{"formula": "zirconium tantalum silicide (Zr2TaSi2)", "sg": "P4/mbm", "case": "(100) facet, d_slab = 6.8 Å", "xc": "HSE06 hybrid DFT", "work function [eV]": 3.7}
{"formula": "Ce-Hg compound CeHg", "sg": "Pm-3m", "xc": "DFT-LDA", "theoretical energy gap [eV]": 0.0}
{"formula": "Nb-W-Mo compound NbWMo4", "sg": "Cmm2", "case": "(010) facet, d_slab = 6.7 Å", "xc": "DFT (PBEsol)", "surface energy σ [J/m2]": 3.2}
{"formula": "infinite-layer CaCuO2", "case": "substitutional Ge impurity at the Cu site (Ge_Cu), 1 in every 8 substituted", "xc": "optB88-vdW", "DOS near EF (about ±0.4 eV) [states/eV per atom]": 0.130}
{"formula": "MAX-phase CGaNb2", "case": "substitutional O impurity at the C site (O_C), 1 in every 8 substituted", "xc": "DFT (PBEsol)", "energy of substitution [eV]": -1.2}
{"formula": "Ba-Rh-Ir-Sn compound Ba2Rh3IrSn4", "sg": "P-4m2", "xc": "r2SCAN meta-GGA", "a-axis length [angstrom]": 4.603, "unit cell dimension c [angstrom]": 11.00}
{"formula": "Y-Pd-Ga compound Y5Pd4Ga", "sg": "P4/mmm", "case": "neutral B interstitial defect (B_i), 40-site supercell", "xc": "r2SCAN meta-GGA", "DOS near EF (about ±0.4 eV) [states/eV per atom]": 0.554}
{"formula": "calcium zirconium oxide (Ca2ZrO4)", "sg": "Pbam", "xc": "DFT (PBEsol)", "VRH shear modulus G [GPa]": 71.62, "Hill-averaged Young's modulus [GPa]": 181.9, "Poisson's ratio νH in the Hill approximation": 0.270, "longitudinal sound speed in the polycrystalline material [km/s]": 7.272, "transverse elastic wave velocity in the polycrystal [km/s]": 4.084}
{"formula": "YGa6", "sg": "P4/nbm", "case": "neutral Y-on-Ga antisite (5-fold site), 28-atom cell, Ga-rich", "xc": "SevenNet-l3i5 (machine-learned potential)", "E_f [eV]": 2.0}
{"formula": "Ir3La8SeTe4", "sg": "R-3m", "case": "neutral La-on-Ir antisite defect (La_Ir), supercell size: 32 atoms, reference: pure elements", "xc": "PET-OMat-S (machine-learned potential)", "E_f [eV]": 3.7}
{"formula": "Mg3BN3", "sg": "P4/mmm", "case": "(110) surface, 6.5 Å film", "xc": "HSE06 hybrid DFT", "mean nearest-neighbour distance [angstrom]": 1.740, "slab thickness between the outermost nuclei [angstrom]": 4.492, "min. internuclear distance [angstrom]": 1.339}
{"formula": "Ca-Zn-Ga-Al compound Ca2Zn4Ga3Al", "sg": "C222", "case": "substitutional Ge impurity at the Ga site (Ge_Ga) (5-fold site), 1 in every 9 substituted", "xc": "PET-MAD-S 1.6 (machine-learned potential)", "energy of substitution [eV]": -0.1}
{"formula": "NbRh5In4", "sg": "P4/mmm", "xc": "MACE-MPA-0 (machine-learned potential)", "formation enthalpy [eV atom⁻¹]": -0.4}
{"formula": "Hf2AuN", "sg": "P63/mmc", "case": "In substituting for Au, 1 in 8", "xc": "r2SCAN meta-GGA", "a-axis length [angstrom]": 3.251, "unit cell dimension c [angstrom]": 13.96, "average nearest-neighbor distance at the 12-coordinate dopant site [angstrom]": 3.122, "ΔV_atom/V_atom [%]": 0.787}
{"formula": "VNCl4", "sg": "P-1", "case": "C substituting for N, 1 in 6", "xc": "HSE06+D3(BJ)", "remark": "doubtful: differences from other cells or methods may come from unequal k-meshes, smearings or other settings", "largest single-site spin moment (m_max) [μ_B]": 0.858}
{"formula": "manganese bromide (MnBr2)", "sg": "P6_3mc", "case": "2D sheet, 1L nanosheet", "xc": "rev-vdW-DF2", "magnetic moment [μ_B/atom]": 1.7}